{"formula": "Ti2NiPt", "sg": "P4mm", "xc": "PET-OMat-S (machine-learned potential)", "remark": "without LO-TO splitting", "top zone-centre optical mode [cm-1]": 258}
{"formula": "Rb2NaHgF6", "sg": "Fm-3m", "case": "constrained to the Rb2NaZnF6 lattice", "xc": "hybrid DFT (HSE06)", "remark": "doubtful: the average over energy may be far from the value at the Fermi level itself, and can even change the other way", "D(E) averaged from about 0.2 eV below to about 0.2 eV above EF [states/eV per atom]": 0.774}
{"formula": "TaSnSe2", "sg": "P-6m2", "case": "-2.25% strain applied along the [1-100] axis", "xc": "rev-vdW-DF2", "lowest ω_opt(Γ) (< 0 if imaginary) [cm-1]": 27.53}
{"formula": "YCu2Pb", "sg": "Fm-3m", "xc": "PET-OMAD-S (machine-learned potential)", "isotropic aggregate VP [km s⁻¹]": 3.507, "polycrystalline transverse sound velocity [km s⁻¹]": 1.698, "θD^el [K]": 215.0}
{"formula": "Ni2CuAl3", "sg": "Cmmm", "case": "pressure: 10 GPa", "xc": "DFT (r2SCAN)", "remark": "without LO-TO splitting", "top zone-centre optical mode [cm-1]": 385}
{"formula": "Hf2Zr3Rh", "sg": "R-3m", "case": "on the lattice of Hf2Ti3Rh", "xc": "DFT (r2SCAN)", "resistivity ρ at 300 K [uOhm cm]": 67.1}
{"formula": "AlGaNAs", "sg": "Pmc2_1", "xc": "optB88-vdW", "remark": "doubtful: it includes the strain energy of another functional's geometry", "heat of formation [eV per atom]": -0.55}
{"formula": "NaAgZnSiTe4", "sg": "I-4", "xc": "AK13", "theoretical energy band gap [eV]": 2.14}
{"formula": "Ti2SnN", "sg": "R3m", "xc": "WC", "theoretical energy band gap [eV]": 0.00}
{"formula": "YCl", "sg": "R-3m", "xc": "hybrid DFT (HSE06)", "remark": "doubtful: a missing or small moment may come from starting with too little spin, or none", "D(E) averaged from about 0.2 eV below to about 0.2 eV above EF [states/eV per atom]": 1.618, "avg. Fermi velocity vF [10⁵ m/s]": 1.194}
{"formula": "Mo6AlSi", "sg": "Pm-3", "xc": "hybrid DFT (HSE06)", "volume [Å^3/atom]": 14.6}
{"formula": "ZrSn3O8", "sg": "Pmmm", "xc": "r²SCAN+D3(BJ)", "theoretical minimum direct band gap [eV]": 2.367}
{"formula": "BaCoIn3", "sg": "Pm-3m", "case": "constrained to the BaRuIn3 lattice", "xc": "hybrid DFT (HSE06)", "D(E) averaged from about 0.2 eV below to about 0.2 eV above EF [states/eV per atom]": 0.323, "largest local spin magnetic moment μ_spin [μ_B]": 1.711}
{"formula": "BaCdAu2Ga", "sg": "I-4m2", "xc": "DFT (r2SCAN)", "resistivity ρ at 300 K [uOhm cm]": 34.5}
{"formula": "SrLaAgSe3", "sg": "Cmcm", "xc": "PET-OMAD-S (machine-learned potential)", "lowest ω_opt(Γ) (< 0 if imaginary) [cm-1]": 31.43}
{"formula": "Ag2HSeI", "sg": "P21/m", "xc": "DFT (r2SCAN)", "theoretical energy band gap [eV]": 0.95}